Computed values

With GGA-PBEsol, we obtain for a 6-atom Sn cluster on Ru(0001), with a quarter layer of O in hcp hollows (2×2) (unreacted with the surface) (remark: the same calculation in r2SCAN+rVV10 missed its lab check; a larger cell may hold a lower, longer shape) an energy of the heaped or upright form less the flat-lying form of 0.99 eV.
With scalar-relativistic r2SCAN, we obtain for an isolated Mn⁰–Rh⁰ atom pair (lowest electronic state found, the interaction energy over the bare nuclei's repulsion) (remark: not checked against measurements) a screening function (0.6 Å apart) of 0.0369, a screening function (0.7 Å apart) of 0.0233, a screening function (0.8 Å apart) of 0.0150, a screening function (0.9 Å apart) of 0.00989, a screening function (1 Å apart) of 0.00657 and a screening function (1.1 Å apart) of 0.00431.
With LAK on r2SCAN geometries, we obtain for an In atom (neighbours O at 2.02, 2.02, 2.07 and 2.09 Å; nearest metal Ga at 3.37 Å; 5.76 Å from the defect) at interstitial H (charge 0; as a hydroxyl; nearest metals Ga at 2.1 Å, Ga at 2.4 Å, In at 2.7 Å, Ga at 2.7 Å and Ga at 3.3 Å) in a-In-Ga-O (cation ratio In:Ga = 1:5) (remark: not checked against measurements; a learned potential made the glass; the isotropic part lacks core polarization; this form is never the stable one in HSE06) an isotropic ¹¹⁵In hyperfine coupling of 39.0 MHz, a principal ¹¹⁵In hyperfine value (smallest in size) of 38.7 MHz, a principal ¹¹⁵In hyperfine value (middle in size) of 38.9 MHz and a principal ¹¹⁵In hyperfine value (largest in size) of 39.4 MHz.
With r²SCAN, we obtain for an O vacancy with added 2 H near the interface of amorphous Al2O3 on amorphous InGaZn4O7 (0.2 Å into the amorphous InGaZn4O7 from interface 2) (remark: one site in one model; shallow levels aren't counted; the passivant doesn't stay bonded at the defect; includes a wider rearrangement of the stack) a stable charge with the Fermi level at the VBM of amorphous InGaZn4O7 of 4 e and a stable charge with the Fermi level at the CBM of amorphous InGaZn4O7 of 2 e.
Calculations on a free-standing [100] nanowire (d = 1.06 nm) of tetragonal WSi₂ in I4/mmm (21 atoms per repeat, as W7Si14) with RPBE on rescaled r2SCAN geometries (remark: this method missed its lab check on elements' work functions) yield a work function of 4.64 eV.
With vdW-DF2, we obtain for NH₂/θ-TaN(0001), bare Ta termination (coverage 1.12 per nm², intact) (remark: the same calculation in r2SCAN+rVV10 missed its lab check; the surface is metastable, as it has a lower form; at best metastable, as a reacted form is lower in r2SCAN+rVV10) an adsorption energy (negative if bound) of -3.84 eV.
Calculations on zinc-blende-type GaN alloyed with Mg and Ti at cation fractions of 25% and 25%, respectively (stress-free, one quasi-random Ga24Mg12Ti12N48 cell) with r2SCAN+rVV10 yield an effective coordination number of N of 3.8 and a mean bond length of N of 1.964 Å.
With HSE06//r2SCAN+rVV10, we obtain for the reaction OH(surface) + 1/2 Br2(g) → Br(surface) + 1/2 O2(g) + 1/2 H2(g) on hydroxylated m-HfO₂(001) (7.6 bridging OH nm⁻²) after exchange of 3.8 OH nm⁻² for Br (1.05 nm² cell) (remark: not checked against measurements) a mean reaction energy (from zero up to this coverage) of 2.08 eV.
Calculations on polar orthorhombic (Pca21) ZrO2 with Sc on 6.25% of the cation sites and compensating vacancies on 1.56% of the O sites ((001) film at -3% biaxial strain, one quasi-random Zr30Sc2O63 cell) with r2SCAN+rVV10 yield a mean Born effective charge of Sc of 3.96 e, a mean Born effective charge of Zr of 5.36 e and a mean Born effective charge of O of -2.68 e.
With ωB97X-D3(BJ), we obtain for gaseous AlI⁺ (doublet, cation of: aluminium monoiodide) a Al-I distance of 2.377 Å.
With r²SCAN, we obtain for the C49 ZrSi2(001) / 4 atomic planes of hcp Ru(0001) / C49 ZrSi2(001) junction (listed from the bottom up, matched at 4:17:4 surface cells, strained by up to 2.5%, each crystal's close-packed rows turned from the last one's by 10° then 10°) (remark: this method missed its lab check; an idealized interface) a work of adhesion (between the Ru and the upper ZrSi2) of 3.59 J/m².
Calculations on hexagonal TaB₂ with r2SCAN + Boltzmann transport (remark: this method missed its lab check) yield a phonon-limited resistivity at 673 K (along a) of 30.5 μΩ cm, a phonon-limited resistivity at 673 K (along c) of 29.5 μΩ cm and a phonon-limited resistivity at 673 K (averaged over directions) of 30.1 μΩ cm.
Calculations on Mn on Si's site in 4H-SiC in P63mc (4H polytype, charge -2, spin 5/2, on the hexagonal site of Si, about C3v symmetry, nucleus: Si with 4 C at 1.82 to 1.90 Å, 3.08 Å from the atom with the most spin, mean of 3 alike) with DD-PBE0 on HSE06 geometries (remark: the isotropic part lacks core polarization) yield an isotropic ²⁹Si hyperfine coupling a of -5.12 MHz and an axial ²⁹Si hyperfine coupling b (A∥ = a + 2b) of -0.47 MHz.
Calculations on one HCl molecule in SiO₂ glass (at one cell's lowest site, centred 3.21 Å from the nearest atom of the undisturbed glass, closest contact H to O 2.01 Å) with PBE0-D3(BJ) on r2SCAN+rVV10 geometries (remark: not checked against measurements; a learned potential made the glass) yield a solution energy (from the free gas, negative if bound) of -0.45 eV.
Calculations on an In atom (neighbours O at 2.12, 2.18, 2.19, 2.23, 2.25 and 2.30 Å; nearest metal Zn at 3.10 Å; 4.81 Å from the defect) at an O vacancy (charge +1; the missing O was bonded to 1 In and 3 Zn; nearest metals In at 2.1 Å, Zn at 2.2 Å, Zn at 2.5 Å, Zn at 2.7 Å and Zn at 3.3 Å) in amorphous indium gallium zinc oxide with an atomic ratio of In:Ga:Zn = 3:1:1 with HSE06 on r2SCAN geometries (remark: not checked against measurements; a learned potential made the glass; it may ionize in a larger cell; this method's Ga and In couplings were 30 to 70% too small in two measured radicals; the isotropic part lacks core polarization; this form is never the stable one in HSE06) yield an isotropic ¹¹⁵In hyperfine coupling of 174 MHz, a principal ¹¹⁵In hyperfine value (smallest in size) of 173 MHz, a principal ¹¹⁵In hyperfine value (middle in size) of 173 MHz and a principal ¹¹⁵In hyperfine value (largest in size) of 178 MHz.
Calculations on CH₃N(CH₂)CH₃* → CH₃N(CH₂)CH₂* + H* on Mo(110) with harmonic transition-state theory on optB88-vdW//rev-vdW-DF2 (remark: the same calculation in rev-vdW-DF2 missed its lab check on barriers) yield a log10 of the forward rate constant in s⁻¹ (200 °C) of 6.5, a log10 of the forward rate constant in s⁻¹ (300 °C) of 7.6, a log10 of the forward rate constant in s⁻¹ (400 °C) of 8.4 and a log10 of the backward rate constant in s⁻¹ (300 °C, per site at unit coverages) of 3.0.
Calculations on dissociation of adsorbed MoO₂Cl into MoOCl* and O* on Si-terminated Mo₅Si₃(110) with rev-vdW-DF2 (remark: the saddle has no imaginary mode on a rigid slab) yield a Mo-O distance in the transition state (breaking bond) of 2.73 Å, a net Bader charge on the adsorbate in the transition state of -1.60 e and a zero-point correction to the forward barrier of -0.04 eV.
With harmonic transition-state theory on rev-vdW-DF2, we obtain for NHNH* → NHN* + H* on Ir(111) (remark: this method missed its lab check on barriers) a log10 of the forward rate constant in s⁻¹ (200 °C) of 5.4, a log10 of the forward rate constant in s⁻¹ (300 °C) of 6.8, a log10 of the forward rate constant in s⁻¹ (400 °C) of 7.7, a log10 of the backward rate constant in s⁻¹ (300 °C, per site at unit coverages) of 4.9 and a log10 of the reaction probability per collision from the gas (300 °C) of 0.0.
With HSE06 + transition-state theory with r2SCAN prefactors, we obtain for V_O in a-In-Ga-Zn-O (In:Ga:Zn = 5:1:3) (168-atom sample no. 3) (remark: a learned potential made the glass; not checked against measurements) an activation energy of the defect's diffusivity (charge +2, 100 to 400 °C) of 1.61 eV and a log10 of the diffusivity's Arrhenius prefactor in cm²/s (charge +2, 100 to 400 °C) of -0.3.
Calculations on the reaction CH3N(CH3)CH2CHNCH3* → CH3N(CH3)CH2CNCH3* + H* on Si-terminated CoSi2(111) with r2SCAN+rVV10//rev-vdW-DF2 (remark: not checked against measurements) yield a reaction energy (each species adsorbed separately) of -0.27 eV.
Calculations on interstitial H in Ni3Si in Pm-3m (most stable site, H next to 6 Ni) with r²SCAN yield a shortest H-Ni distance of 1.76 Å and a distance of H from the nearest ideal Ni site of 1.73 Å.
With HSE06 on r2SCAN geometries, we obtain for an H atom (of a hydroxyl; nearest O at 0.991 and 1.74 Å; its O has Zn at 2.07 Å (which has 4 O), In at 2.17 Å (6 O), In at 2.29 Å (6 O)) at interstitial H (charge -1; as a hydroxyl; nearest metals In at 2.5 Å, In at 2.5 Å, In at 2.8 Å, Zn at 2.8 Å and In at 3.0 Å) in amorphous InGaZnO₄ quenched at 270 K/ps (remark: such values missed their lab check, which had only other elements; a learned potential made the glass; metals trap two of the electrons, and in HSE06 such forms are almost never as stable as charge +1) a quadrupole coupling C_Q of ²H of 0.213 MHz and a field-gradient asymmetry η of 0.04.
With rev-vdW-DF2, we obtain for the band of the Ge-H stretch of GeH bonded to three Si (one mode per cell) at the reacting site after the step SiH3CH3(g) → SiH2CH3* + H* (at neighbouring atoms of two dimers in one row (bare Ge and bare Ge)) on clean Si(001)-2×1 (2.4 nm² cell) (remark: the product may have lower forms) a harmonic wavenumber of 1955 cm-1.
Calculations on interstitial H next to interstitial H in MgO in Fm-3m (charge 0, C3v symmetry, local vibrational mode: the 2nd highest of 4, a hindered rotation of H2, far from harmonic, 2-fold degenerate) with RPBE at r2SCAN's lattice (remark: the structure may be metastable in r2SCAN; the structure changed as it relaxed) yield a harmonic wavenumber (78-site cell, one k-point) of 1574 cm-1.
Calculations on adsorbed H₂O + adsorbed I → adsorbed HI + adsorbed OH on Al-terminated Al₃Ta(110) with r2SCAN+rVV10//rev-vdW-DF2 (remark: not checked against measurements) yield a reaction energy (each species adsorbed separately) of 0.62 eV.
Calculations on a free-standing [100] nanowire (d = 0.65 nm) of cubic CoSi in P2₁3 (14 atoms per repeat, as Co7Si7) with RPBE on rescaled r2SCAN geometries (remark: not checked against measurements; partly reconstructed from the ideal cut) yield an excess energy over the bulk crystal (0 K) of 0.833 eV/atom and an excess energy per nominal surface area (0 K) of 2.01 J/m².
Calculations on the gas-phase dissociative ionization e⁻ + Si(OMe)2(OtBu) → Si(OMe)2 + OtBu⁺ (rearranged) + 2 e⁻ with B2GP-PLYP-D3(BJ)//ωB97X-D3(BJ) (remark: not checked against measurements) yield a thermochemical threshold energy at 0 K of 8.77 eV.
With r2SCAN-D4//ωB97X-D3(BJ), we obtain for the ion-pair process e⁻ + AgCl(C₂H₄) → [AgCl]⁻ + [C₂H₄]⁺ + e⁻ (gas phase) (remark: not checked against measurements) a thermochemical threshold energy at 0 K of 9.84 eV.
Calculations on a surface Al atom (bonded to 6 O; 0.9 Å below the surface's top heavy atom; one of 7 alike) of hydroxylated α-Al2O3(0001), with 15.3 bridging OH per nm² with HSE06 ΔSCF on r2SCAN+rVV10 geometries yield a core-level Al 2p3/2 binding-energy shift (relative to the substrate's own line) of -0.05 eV.
With r2SCAN+rVV10, we obtain for a proton bound to O at the 180° domain wall on (100) in tetragonal BaTiO3 (with a and b clamped to SrTiO3, charge +1, defect at (0.5, 0, 0.5) of the non-polar parent's cell, one defect per 65 Å² of wall, wall moving held flat) (remark: not checked against measurements) a barrier for the same area of wall without the defect of 0.296 eV.
Calculations on an O atom (bonded to 1 Ga and 3 Zn at 1.89 to 2.08 Å) in a-Ga-Zn-O (cation ratio Ga:Zn = 1:5) (defect-free, quenched sample 2) with r²SCAN (remark: such values missed their lab check; a learned potential made the glass) yield a quadrupole coupling C_Q of ¹⁷O of -2.23 MHz and a field-gradient asymmetry η of 0.73.
With r2SCAN ΔSCF on r2SCAN+rVV10 geometries, we obtain for a surface Cu atom (bonded to 9 Cu, and to S of the adsorbate; 0.1 Å above the adsorbate-free surface's top heavy atom) beside intact adsorbed H2S on adsorbate-free Cu(111) (coverage 1.14 per nm²) a core-level Cu 2p3/2 binding energy (from the Fermi level, calibrated to one measured line) of 932.79 eV, a core-level Cu 2p3/2 binding-energy shift (relative to the substrate's own line) of -0.02 eV, an initial-state part of the Cu 2p3/2 shift (relative to the substrate's own line) of 0.02 eV and a final-state (screening) part of the Cu 2p3/2 shift (relative to the substrate's own line) of -0.04 eV.